Q: What does r2SCAN give for tetragonal SrPd$_{2}$As$_{2}$ (space group #129)?
A: The 4d orbital population per Pd atom (occupied states) is 9.3, the Pd 4d-band center vs. E$_{F}$ (occupied states) is -3.35 eV, the 4s orbital population per As atom (occupied states) is 1.7, the As 4s-band center vs. E$_{F}$ (occupied states) is -11.22 eV, the 4p orbital population per As atom (occupied states) is 3.8 and the As 4p-band center vs. E$_{F}$ (occupied states) is -3.50 eV.

Task: estimate the r2SCAN+rVV10 result for monoclinic NaCeAgSe$_{3}$ (space group #11).
Answer: 4d orbital population per Ag atom (occupied states) 9.8, barycentre of the filled part of the Ag 4d band referenced to the valence band edge E$_{v}$ -4.09 eV, 5d orbital population per Ce atom (occupied states) 2.2, 4f orbital population per Ce atom (occupied states) 1.0, barycentre of the filled part of the Ce 4f band referenced to the valence band edge E$_{v}$ -1.23 eV and 4p orbital population per Se atom (occupied states) 4.6

Q: What does r2SCAN give for orthorhombic lanthanum oxycarbonate (La$_{2}$O$_{2}$(CO$_{3}$)) (space group #63)?
A: The 5d orbital population per La atom (occupied states) is 1.1, the barycentre of the filled part of the La 5d band referenced to the valence band edge E$_{v}$ is -2.01 eV, the 4f orbital population per La atom (occupied states) is 0.2, the barycentre of the filled part of the La 4f band referenced to the valence band edge E$_{v}$ is -1.10 eV, the 2p orbital population per C atom (occupied states) is 1.4 and the barycentre of the filled part of the C 2p band referenced to the valence band edge E$_{v}$ is -6.15 eV.

Q: What does r2SCAN give for Ni3InSn5 (space group P6/mmm)?
A: The 5s orbital population per Sn atom (occupied states) is 1.5, the Sn 5s-band center vs. E$_{F}$ (occupied states) is -7.39 eV, the 5p orbital population per Sn atom (occupied states) is 2.6 and the Sn 5p-band center vs. E$_{F}$ (occupied states) is -3.61 eV.

Task: estimate the r2SCAN+rVV10 result for orthorhombic SrLaAgTe$_{3}$ (space group #62).
Answer: 4d orbital population per Ag atom (occupied states) 9.9, barycentre of the filled part of the Ag 4d band referenced to the valence band edge E$_{v}$ -4.39 eV, 5d orbital population per La atom (occupied states) 1.9, 4f orbital population per La atom (occupied states) 0.2, barycentre of the filled part of the La 4f band referenced to the valence band edge E$_{v}$ -1.30 eV and 5s orbital population per Te atom (occupied states) 1.8

Q: What does r2SCAN+U+rVV10 give for monoclinic TlCaVBr$_{6}$ (space group #15)?
A: The 6s orbital population per Tl atom (occupied states) is 2.0, the barycentre of the filled part of the Tl 6s band referenced to the valence band edge E$_{v}$ is -3.45 eV, the 6p orbital population per Tl atom (occupied states) is 0.8, the 3d orbital population per V atom (occupied states) is 3.4, the barycentre of the filled part of the V 3d band referenced to the valence band edge E$_{v}$ is -1.88 eV and the 4p orbital population per Br atom (occupied states) is 5.5.

Q: What does r2SCAN give for Pb2CrO5 (space group C2/m)?
A: The 6s orbital population per Pb atom (occupied states) is 1.8, the barycentre of the filled part of the Pb 6s band referenced to the valence band edge E$_{v}$ is -5.38 eV, the 6p orbital population per Pb atom (occupied states) is 0.9, the barycentre of the filled part of the Pb 6p band referenced to the valence band edge E$_{v}$ is -2.85 eV, the 3d orbital population per Cr atom (occupied states) is 3.9 and the barycentre of the filled part of the Cr 3d band referenced to the valence band edge E$_{v}$ is -4.42 eV.

Q: What does r2SCAN+rVV10 give for triclinic Fr$_{3}$BiO$_{4}$ (space group #2)?
A: The 6s orbital population per Bi atom (occupied states) is 1.0, the barycentre of the filled part of the Bi 6s band referenced to the valence band edge E$_{v}$ is -8.17 eV, the 6p orbital population per Bi atom (occupied states) is 1.2, the barycentre of the filled part of the Bi 6p band referenced to the valence band edge E$_{v}$ is -2.91 eV, the 2p orbital population per O atom (occupied states) is 5.1 and the barycentre of the filled part of the O 2p band referenced to the valence band edge E$_{v}$ is -1.11 eV.

Q: What does r2SCAN give for tetragonal Ca$_{2}$NiRh$_{4}$Sb$_{3}$ (space group #115)?
A: The 5p orbital population per Sb atom (occupied states) is 3.6 and the Sb 5p-band center vs. E$_{F}$ (occupied states) is -4.01 eV.

Q: What does r2SCAN+rVV10 give for orthorhombic Ag$_{2}$CdI$_{2}$Br$_{2}$ (space group #31)?
A: The 4p orbital population per Br atom (occupied states) is 5.6 and the barycentre of the filled part of the Br 4p band referenced to the valence band edge E$_{v}$ is -2.63 eV.

Q: What does r2SCAN give for tetragonal ErCoGa$_{5}$ (space group #123)?
A: The 4p orbital population per Ga atom (occupied states) is 2.0 and the Ga 4p-band center vs. E$_{F}$ (occupied states) is -3.79 eV.

Task: estimate the r2SCAN+rVV10 result for KCuTeSe3 (space group P21/m).
Answer: 3p orbital population per K atom (occupied states) 6.0, K 3p-band center vs. E$_{F}$ (occupied states) -14.61 eV, 3d orbital population per Cu atom (occupied states) 9.8, Cu 3d-band center vs. E$_{F}$ (occupied states) -2.22 eV, 5s orbital population per Te atom (occupied states) 2.0 and Te 5s-band center vs. E$_{F}$ (occupied states) -12.20 eV

Q: What does r2SCAN give for CrMn2CoN (space group P4/mmm)?
A: The 2p orbital population per N atom (occupied states) is 4.4 and the N 2p-band center vs. E$_{F}$ (occupied states) is -6.11 eV.

Q: What does r2SCAN+rVV10 give for orthorhombic Bi$_{4}$O$_{4}$I$_{3}$Cl (space group #38)?
A: The 6s orbital population per Bi atom (occupied states) is 1.8, the barycentre of the filled part of the Bi 6s band referenced to the valence band edge E$_{v}$ is -9.14 eV, the 6p orbital population per Bi atom (occupied states) is 1.5, the barycentre of the filled part of the Bi 6p band referenced to the valence band edge E$_{v}$ is -3.99 eV, the 2p orbital population per O atom (occupied states) is 5.0 and the barycentre of the filled part of the O 2p band referenced to the valence band edge E$_{v}$ is -3.43 eV.

Task: estimate the r2SCAN+U result for triclinic CsTi(SO$_{4}$)$_{2}$ (space group #2).
Answer: 2p orbital population per O atom (occupied states) 4.9 and barycentre of the filled part of the O 2p band referenced to the valence band edge E$_{v}$ -5.02 eV

Q: What does r2SCAN+rVV10 give for PtBi2 (space group Pbca)?
A: The 5d orbital population per Pt atom (occupied states) is 9.0, the Pt 5d-band center vs. E$_{F}$ (occupied states) is -3.64 eV, the 6s orbital population per Bi atom (occupied states) is 1.8, the Bi 6s-band center vs. E$_{F}$ (occupied states) is -11.10 eV, the 6p orbital population per Bi atom (occupied states) is 3.1 and the Bi 6p-band center vs. E$_{F}$ (occupied states) is -3.16 eV.

Q: What does r2SCAN give for monoclinic Au$_{4}$ZnIn (space group #11)?
A: The 5d orbital population per Au atom (occupied states) is 9.7, the Au 5d-band center vs. E$_{F}$ (occupied states) is -4.72 eV, the 3d orbital population per Zn atom (occupied states) is 10, the Zn 3d-band center vs. E$_{F}$ (occupied states) is -7.74 eV, the 5s orbital population per In atom (occupied states) is 1.4 and the In 5s-band center vs. E$_{F}$ (occupied states) is -5.95 eV.

Q: What does r2SCAN+rVV10 give for monoclinic Ba$_{6}$N$_{3}$Te (space group #11)?
A: The 5p orbital population per Ba atom (occupied states) is 5.9, the Ba 5p-band center vs. E$_{F}$ (occupied states) is -13.66 eV, the 2p orbital population per N atom (occupied states) is 4.7, the N 2p-band center vs. E$_{F}$ (occupied states) is -1.65 eV, the 5s orbital population per Te atom (occupied states) is 1.9 and the Te 5s-band center vs. E$_{F}$ (occupied states) is -11.01 eV.

Task: estimate the r2SCAN+U+rVV10 result for LiTlMnCl6 (space group P312).
Answer: 6s orbital population per Tl atom (occupied states) 1.0, barycentre of the filled part of the Tl 6s band referenced to the valence band edge E$_{v}$ -6.40 eV, 6p orbital population per Tl atom (occupied states) 1.3, 3d orbital population per Mn atom (occupied states) 5.2, barycentre of the filled part of the Mn 3d band referenced to the valence band edge E$_{v}$ -2.67 eV and 3p orbital population per Cl atom (occupied states) 5.5

Q: What does r2SCAN give for tetragonal La$_{9}$In$_{2}$Sn (space group #123)?
A: The 5d orbital population per La atom (occupied states) is 2.3, the La 5d-band center vs. E$_{F}$ (occupied states) is -1.10 eV, the 4f orbital population per La atom (occupied states) is 0.1, the La 4f-band center vs. E$_{F}$ (occupied states) is -0.79 eV, the 5s orbital population per In atom (occupied states) is 1.2 and the In 5s-band center vs. E$_{F}$ (occupied states) is -5.15 eV.

Task: estimate the r2SCAN+rVV10 result for monoclinic Fr$_{3}$P$_{2}$ (space group #15).
Answer: 3p orbital population per P atom (occupied states) 4.2 and P 3p-band center vs. E$_{F}$ (occupied states) -2.21 eV

Q: What does r2SCAN give for orthorhombic Hf$_{3}$NbIn$_{2}$ (space group #65)?
A: The 5d orbital population per Hf atom (occupied states) is 3.0, the Hf 5d-band center vs. E$_{F}$ (occupied states) is -1.56 eV, the 4d orbital population per Nb atom (occupied states) is 4.4, the Nb 4d-band center vs. E$_{F}$ (occupied states) is -1.14 eV, the 5s orbital population per In atom (occupied states) is 1.0 and the In 5s-band center vs. E$_{F}$ (occupied states) is -6.17 eV.

Q: What does r2SCAN give for monoclinic HfZrTiPd$_{4}$As$_{4}$ (space group #6)?
A: The 5d orbital population per Hf atom (occupied states) is 3.1, the Hf 5d-band center vs. E$_{F}$ (occupied states) is -3.27 eV, the 4d orbital population per Zr atom (occupied states) is 3.1, the Zr 4d-band center vs. E$_{F}$ (occupied states) is -2.94 eV, the 3d orbital population per Ti atom (occupied states) is 2.8 and the Ti 3d-band center vs. E$_{F}$ (occupied states) is -2.23 eV.

Task: estimate the r2SCAN result for rhombohedral MgScAlO$_{4}$ (space group #160).
Answer: 3d orbital population per Sc atom (occupied states) 1.2, barycentre of the filled part of the Sc 3d band referenced to the valence band edge E$_{v}$ -2.31 eV, 3p orbital population per Al atom (occupied states) 0.7, barycentre of the filled part of the Al 3p band referenced to the valence band edge E$_{v}$ -3.85 eV, 2p orbital population per O atom (occupied states) 5.2 and barycentre of the filled part of the O 2p band referenced to the valence band edge E$_{v}$ -2.08 eV

Q: What does r2SCAN give for tetragonal Mg$_{3}$Pt$_{12}$Si (space group #123)?
A: The 5d orbital population per Pt atom (occupied states) is 9.0, the Pt 5d-band center vs. E$_{F}$ (occupied states) is -3.44 eV, the 3p orbital population per Si atom (occupied states) is 2.6 and the Si 3p-band center vs. E$_{F}$ (occupied states) is -5.59 eV.

Task: estimate the r2SCAN+rVV10 result for Hg3Al2Se6 (space group R3).
Answer: 5d orbital population per Hg atom (occupied states) 10, barycentre of the filled part of the Hg 5d band referenced to the valence band edge E$_{v}$ -6.55 eV, 3p orbital population per Al atom (occupied states) 1.6, 4p orbital population per Se atom (occupied states) 4.8 and barycentre of the filled part of the Se 4p band referenced to the valence band edge E$_{v}$ -2.56 eV

Task: estimate the r2SCAN result for orthorhombic Ga$_{8}$Ge (space group #69).
Answer: 4p orbital population per Ge atom (occupied states) 2.5 and Ge 4p-band center vs. E$_{F}$ (occupied states) -3.49 eV

Task: estimate the r2SCAN result for orthorhombic LaNi$_{5}$Al$_{7}$ (space group #44).
Answer: 3p orbital population per Al atom (occupied states) 2.3 and Al 3p-band center vs. E$_{F}$ (occupied states) -3.75 eV

Task: estimate the r2SCAN+U result for rhombohedral Ba$_{4}$Mn$_{3}$ThO$_{12}$ (space group #166).
Answer: 5p orbital population per Ba atom (occupied states) 5.9, barycentre of the filled part of the Ba 5p band referenced to the valence band edge E$_{v}$ -10.80 eV, 3d orbital population per Mn atom (occupied states) 4.8, barycentre of the filled part of the Mn 3d band referenced to the valence band edge E$_{v}$ -3.46 eV, 6d orbital population per Th atom (occupied states) 1.6 and barycentre of the filled part of the Th 6d band referenced to the valence band edge E$_{v}$ -2.73 eV

Q: What does r2SCAN+U+rVV10 give for Cs2WBr4F2 (space group C2/m)?
A: The 2p orbital population per F atom (occupied states) is 5.6 and the barycentre of the filled part of the F 2p band referenced to the valence band edge E$_{v}$ is -4.83 eV.

Q: What does r2SCAN+rVV10 give for SO2Cl2 (space group Fdd2)?
A: The 3p orbital population per S atom (occupied states) is 1.6, the barycentre of the filled part of the S 3p band referenced to the valence band edge E$_{v}$ is -5.70 eV, the 3p orbital population per Cl atom (occupied states) is 5.1, the barycentre of the filled part of the Cl 3p band referenced to the valence band edge E$_{v}$ is -1.40 eV, the 2p orbital population per O atom (occupied states) is 4.7 and the barycentre of the filled part of the O 2p band referenced to the valence band edge E$_{v}$ is -2.44 eV.

Q: What does r2SCAN give for tetragonal EuGaAl$_{3}$ (space group #107)?
A: The 4p orbital population per Ga atom (occupied states) is 2.3, the Ga 4p-band center vs. E$_{F}$ (occupied states) is -3.35 eV, the 3p orbital population per Al atom (occupied states) is 2.1 and the Al 3p-band center vs. E$_{F}$ (occupied states) is -3.69 eV.